Computed values

HfSSe (space group P3m1) was studied in MACE-MPA-0+D3(BJ) (machine-learned potential), where its bulk modulus equals 36 GPa.